DFT results

| formula | space group | system | functional | remark | result |
|---|---|---|---|---|---|
| Sc2ZrAl6 | P6/mmm | - | SG4 | doubtful: it includes the strain energy of another functional's geometry | formation energy per atom -0.5 eV atom⁻¹ |
| Li2TlAsI6(10-10) slab | R-3 | d_slab = 8.3 Å | MS2 | - | electron affinity χ 4.6 eV |
| SrCo2GeP | I4mm | - | SG4 | - | electronic density of states near the Fermi level (within about 0.4 eV) 0.629 states/eV per atom |
| ScAuAg | P4/nmm | - | WC | - | electronic density of states near the Fermi level (within about 0.2 eV) 0.337 states/eV per atom |
| Y2Pd4Sn | R-3m | - | PBEsol | - | C33 109.4 GPa; C44 32.27 GPa; Poisson's ratio (Voigt–Reuss–Hill average) 0.374; speed of sound (longitudinal, polycrystalline) 4.114 km/s; shear sound speed (polycrystalline) 1.847 km/s; Debye temperature from elastic constants 230.7 K |
| Hf3Ti2VN6 | P3m1 | neutral N vacancy (site 4 of 6), 48-atom cell | r2SCAN+rVV10 | doubtful: the cells may be in different spin or electronic states, so their differences needn't come from the stated change | electronic density of states near the Fermi level (within about 0.4 eV) 0.432 states/eV per atom; net μ_spin per cell 6.909 μ_B |
| Sr3CaPt2Pd | R3m | - | r2SCAN+SOC | - | electronic density of states near the Fermi level (within about 0.4 eV) 0.309 states/eV per atom; ΔE_mix vs. R-3m Ca4Pt2Pd and R-3m Sr4Pt2Pd 18.96 meV atom⁻¹ |
| SnSi3C2Ge2 | Fmm2 | neutral silicon vacancy (V_Si) (site 1 of 2), periodic cell with 32 atoms | PBEsol | - | electronic density of states near the Fermi level (within about 0.4 eV) 0.272 states/eV per atom |